Q: What does EAM (force field) give for trigonal PtNiAl in P3m1 (remark: doubtful: it relaxed to a cell whose proportions differ from the given one's by over 8%)?
A: The bulk modulus is 155 GPa.